Simulation summary

[r2SCAN] intermetallic Ba₃NiCu₂ (Cmcm, #63): net magnetic moment μ = 0.00 μB per atom